PBE with spin-orbit coupling in second variation gives Fe3Rh (P4/mmm) a PBE magnetic anisotropy constant K of 0.77 MJ/m³, an E_MCA per magnetic atom from DFT-PBE of 0.061 meV and an orbital part of the moment on the most strongly magnetic atom with the Perdew-Burke-Ernzerhof functional of 0.065 Bohr magnetons. PBE with spin-orbit coupling in second variation predicts that Ca₂Ni₁₇ (R-3m) has a PBE magnetic anisotropy constant K of 0.38 MJ/m³, an E_MCA per magnetic atom from DFT-PBE of 0.033 meV and an orbital part of the moment on the most strongly magnetic atom with the Perdew-Burke-Ernzerhof functional of 0.046 Bohr magnetons. PBE with spin-orbit coupling in second variation predicts that Fe2P-type MnFeP has a PBE magnetic anisotropy constant K of -0.06 MJ/m³, an E_MCA per magnetic atom from DFT-PBE of -0.007 meV and an orbital part of the moment on the most strongly magnetic atom with the Perdew-Burke-Ernzerhof functional of 0.019 Bohr magnetons. PBE with spin-orbit coupling in second variation gives NaOsO₃ (R-3) a PBE magnetic anisotropy constant K of 58.63 MJ/m³, an E_MCA per magnetic atom from DFT-PBE of 22.527 meV and an orbital part of the moment on the most strongly magnetic atom with the Perdew-Burke-Ernzerhof functional of -0.113 Bohr magnetons.